C7H8N4Te in P21, at 3 GPa
functional: rVV10
mean electron effective mass: 2.83 electron masses

O8Pb5S in P21/c, (001) plane strained biaxially by +1%
functional: GW (G₀W₀@PBE)
computed smallest direct gap: 3.153 eV

Ag7Si2 in P-3m1
functional: DFT-PBEsol
volume: 16.3 Å³ per atom

As2CuLaNaNi in P-6m2, (0001) plane strained biaxially by +1.6%
functional: DFT-r2SCAN
density of states within about 0.4 eV of the Fermi level: 0.546 states/eV per atom
energy relative to the unstrained cell: 6.266 meV/atom
mean in-plane stress, positive in tension: 2.987 GPa

Al4As3Ga2Sb3 in P3m1
functional: optPBE-vdW
formation energy: -0.31 eV per atom

AuBr6Ta in R-3
functional: DFT-PBEsol
mean electron effective mass: 0.89 electron masses

CdPdPt4Sb in P4/mmm
functional: WC
density of states within about 0.2 eV of the Fermi level: 0.389 states/eV per atom

M-type LuO4Ta, (001) plane strained biaxially by +0.5%
functional: DFT-PBEsol
mean electron effective mass: 1.53 electron masses

C3H6MoN2O6 in P21/m, at 1.5 GPa
functional: GW (G₀W₀@r2SCAN)
computed smallest direct gap: 5.458 eV

MgO6SbV in Cm
functional: AM05
computed smallest direct gap: 2.002 eV

RhTa5 in Cmmm, +2% strain applied along the [100] axis
functional: r2SCAN+D3(BJ)-ATM
remark: doubtful: the average over energy may be far from the value at the Fermi level itself, and can even change the other way
density of states within about 0.2 eV of the Fermi level: 0.675 states/eV per atom

Al3PtTi2 in P63/mmc
functional: EAM (force field)
remark: doubtful: it relaxed to a cell whose proportions differ from the given one's by over 8%
lowest optical phonon at the zone centre (negative if imaginary): -58.44 cm⁻¹